Simulation summary

compound  case  functional  remark  result
(001) face of bare monoclinic HfO2  ordered monolayer of the carboxylic acid C5H10O2 (R-COOH → RCOO* + H*, R = butyl, H* on a surface anion), 2.53 molecules per nm², 2 per cell  rev-vdW-DF2  this kind of calculation missed its lab check; such changes were mostly too negative; includes a rearrangement of the surface  work function change upon coating (vacuum level shift, no band bending) -1.71 eV
bare Ru(0001)  ordered monolayer of the carboxylic acid C13H10O2 (R-COOH → RCOO* + ½ H2, R = biphenyl-4-yl), 4.54 molecules per nm², 2 per cell  rev-vdW-DF2  this kind of calculation missed its lab check; such changes were mostly too negative  Φ_coated − Φ_uncoated -2.00 eV
(110) face of bare tungsten  ordered monolayer of the thiol C6H5F9S (R-SH → RS* + ½ H2, R = 1H,1H,2H,2H-perfluorohexyl), 2.36 molecules per nm², 1 per cell  rev-vdW-DF2  this kind of calculation missed its lab check; such changes were mostly too negative  Φ_coated − Φ_uncoated -1.06 eV
(111) face of bare copper  ordered monolayer of the amine C8H19N (R-NH2 → RNH2*, R = octyl), 5.21 molecules per nm², 2 per cell  rev-vdW-DF2  this kind of calculation missed its lab check; such changes were mostly too negative; not every molecule is bonded to the surface  Φ_coated − Φ_uncoated -1.97 eV
bare rutile TiO2(110)  ordered monolayer of the thiol C8H18S (R-SH → RS* + H*, R = octyl, H* on a surface anion), 5.23 molecules per nm², 2 per cell  BEEF-vdW on rev-vdW-DF2 geometries  this kind of calculation missed its lab check; sensitive to the slab's thickness; such changes were mostly too negative; not every molecule is bonded to the surface; protons moved, so the layer isn't quite the equation's product  work function change upon coating (vacuum level shift, no band bending) -1.55 eV
bare Mo(110)  ordered monolayer of the thiol C6H5F9S (R-SH → RS* + ½ H2, R = 1H,1H,2H,2H-perfluorohexyl), 3.58 molecules per nm², 1 per cell  rev-vdW-DF2  this kind of calculation missed its lab check; such changes were mostly too negative  Φ_coated − Φ_uncoated 0.09 eV
bare Co(0001)  ordered monolayer of the phosphonic acid C8H19O3P (R-PO(OH)2 → RPO3H* + ½ H2, R = octyl), 4.76 molecules per nm², 1 per cell  rev-vdW-DF2  this kind of calculation missed its lab check; such changes were mostly too negative  Φ_coated − Φ_uncoated -1.71 eV
clean TiN(100)  ordered monolayer of the phosphonic acid C12H27O3P (R-PO(OH)2 → RPO3H* + ½ H2, R = dodecyl), 3.74 molecules per nm², 1 per cell  BEEF-vdW on rev-vdW-DF2 geometries  this kind of calculation missed its lab check; such changes were mostly too negative  Φ_coated − Φ_uncoated 0.59 eV
clean Cu2O(111)  ordered monolayer of the phosphonic acid C11H26NO3P (R-PO(OH)2 → RPO3H* + H*, R = 11-aminoundecyl, H* on a surface anion), 4.84 molecules per nm², 3 per cell  optB88-vdW on rev-vdW-DF2 geometries  this kind of calculation missed its lab check; such changes were mostly too negative; a non-stoichiometric surface may be more stable; not every molecule is bonded to the surface; protons moved, so the layer isn't quite the equation's product; includes a rearrangement of the surface  work function change upon coating (vacuum level shift, no band bending) -1.59 eV
bare α-Al2O3(0001)  ordered monolayer of the carboxylic acid C5H10O2 (R-COOH → RCOO* + H*, R = butyl, H* on a surface anion), 3.41 molecules per nm², 2 per cell  BEEF-vdW on rev-vdW-DF2 geometries  this kind of calculation missed its lab check; such changes were mostly too negative; a surface atom has sunk, which raises the work function, and another form may be as low  work function change upon coating (vacuum level shift, no band bending) 0.62 eV
α-cristobalite SiO2(101) with 4.9 Q³ silanols per nm²  ordered monolayer of the silanetriol C12H28O3Si (O-H* + R-Si(OH)3 → O-Si(OH)2R* + H2O, R = dodecyl), 2.45 molecules per nm², 1 per cell  BEEF-vdW on rev-vdW-DF2 geometries  this kind of calculation missed its lab check; such changes were mostly too negative; the silanes aren't cross-linked  work function change upon coating (vacuum level shift, no band bending) 0.21 eV